NbZn2Al (P4/mmm) by HISS+SOC (remark: without LO-TO splitting) → highest phonon wavenumber at q = 0 (without LO–TO splitting) 336 1/cm
ZrAuIn (P6₃mc) by HSE12s (remark: without LO-TO splitting) → highest phonon wavenumber at q = 0 (without LO–TO splitting) 187 1/cm
Sc₆O (P3̄1m), -3% uniaxial strain along [0001] by SevenNet-l3i5 (machine-learned potential) (remark: without LO-TO splitting) → highest phonon wavenumber at q = 0 (without LO–TO splitting) 443 1/cm
Ta₃CrMo₂ (P4/mmm), on the lattice of Ta3WMo2 by DFT (r2SCAN) (remark: without LO-TO splitting) → highest phonon wavenumber at q = 0 (without LO–TO splitting) 249 1/cm
WCo₂Ni (I4/mmm) by DFT (r2SCAN) (remark: without LO-TO splitting) → highest phonon wavenumber at q = 0 (without LO–TO splitting) 258 1/cm
Hf₂TiGeO₈ (C222) by DFT-PBEsol (remark: without LO-TO splitting) → highest phonon wavenumber at q = 0 (without LO–TO splitting) 839 1/cm
Rh2In3 (P-3m1), -1.6% uniaxial strain along [0001] by DFT-PBEsol (remark: without LO-TO splitting) → highest phonon wavenumber at q = 0 (without LO–TO splitting) 217 1/cm
KLiSn₂Br₆ (R3) by DFT (r2SCAN) (remark: without LO-TO splitting) → highest phonon wavenumber at q = 0 (without LO–TO splitting) 191 1/cm